r²SCAN predicts that a Zn atom (bonded to 5 O at 1.91 to 2.40 Å) in amorphous indium zinc oxide with an atomic In:Zn ratio of 1:2 (undefected host, quenched structure no. 3) (remark: such values missed their lab check; a learned potential made the glass) has a ⁶⁷Zn quadrupolar coupling constant C_Q of -19.1 MHz and an EFG asymmetry parameter η of 0.39.
r²SCAN gives a Zn atom (bonded to 5 O; 3.98 Å from the defect) at an O vacancy holding one H (charge +1; as H on metal; the missing O was bonded to 4 Zn; nearest metals Zn at 1.9 Å, Zn at 1.9 Å, Zn at 2.1 Å, Zn at 2.6 Å and Zn at 3.2 Å) in amorphous indium zinc oxide with an atomic In:Zn ratio of 1:5 (remark: such values missed their lab check; a learned potential made the glass) a ⁶⁷Zn quadrupolar coupling constant C_Q of 21.7 MHz and an EFG asymmetry parameter η of 0.84.
r²SCAN gives a Zn atom (bonded to 5 O at 2.04 to 2.12 Å) in amorphous gallium zinc oxide with an atomic Ga:Zn ratio of 1:5 (undefected host, quenched structure no. 5) (remark: such values missed their lab check; a learned potential made the glass) a ⁶⁷Zn quadrupolar coupling constant C_Q of 11.8 MHz and an EFG asymmetry parameter η of 0.68.
LAK on r2SCAN geometries gives a Zn atom (bonded to 4 O; 3.37 Å from the defect) at an O vacancy (charge 0; the missing O was bonded to 1 Ga and 2 Zn; nearest metals Zn at 1.3 Å, Ga at 1.6 Å, Ga at 2.8 Å, Zn at 2.9 Å and Zn at 3.4 Å) in amorphous In-Ga-Zn oxide (In:Ga:Zn = 1:3:6) (remark: such values missed their lab check; a learned potential made the glass) a ⁶⁷Zn quadrupolar coupling constant C_Q of 18.3 MHz.
HSE06 on r2SCAN geometries gives a Zn atom (bonded to 4 O and 1 H; to 4 O without the defect; 1.89 Å from the defect) at an O vacancy holding two H (charge 0; as two H on metals; the missing O was bonded to 4 Zn; nearest metals Zn at 1.7 Å, Zn at 2.0 Å, Zn at 2.5 Å, Zn at 3.1 Å and Zn at 3.4 Å) in amorphous indium zinc oxide with an atomic In:Zn ratio of 1:3 (remark: such values missed their lab check; a learned potential made the glass; includes a lasting rearrangement of the glass) a ⁶⁷Zn quadrupolar coupling constant C_Q of 9.3 MHz.
r²SCAN predicts that a Zn atom (bonded to 4 O; 2.89 Å from the defect) at interstitial H (charge -1; as a hydroxyl; nearest metals Ga at 2.3 Å, Zn at 2.4 Å, Zn at 2.6 Å, Zn at 2.7 Å and Zn at 2.9 Å) in amorphous Ga-Zn oxide (Ga:Zn = 1:1) (remark: such values missed their lab check; a learned potential made the glass; metals trap two of the electrons) has a ⁶⁷Zn quadrupolar coupling constant C_Q of 26.8 MHz and an EFG asymmetry parameter η of 0.81.
LAK on r2SCAN geometries gives a Zn atom (bonded to 4 O; 3.58 Å from the defect) at an O vacancy holding one H (charge +1; as H on metal; the missing O was bonded to 2 In and 2 Zn; nearest metals Zn at 1.8 Å, In at 2.0 Å, In at 2.5 Å, Zn at 2.7 Å and In at 3.5 Å) in amorphous In-Ga-Zn oxide (In:Ga:Zn = 2:1:3) (remark: such values missed their lab check; a learned potential made the glass) a ⁶⁷Zn quadrupolar coupling constant C_Q of 21.4 MHz.
r²SCAN gives a Zn atom (bonded to 4 O at 1.91 to 2.06 Å) (the 2nd highest in coupling of 3 such) in amorphous gallium zinc oxide with an atomic Ga:Zn ratio of 1:2 (undefected host, quenched structure no. 4) (remark: such values missed their lab check; a learned potential made the glass) a ⁶⁷Zn quadrupolar coupling constant C_Q of -13.7 MHz and an EFG asymmetry parameter η of 0.72.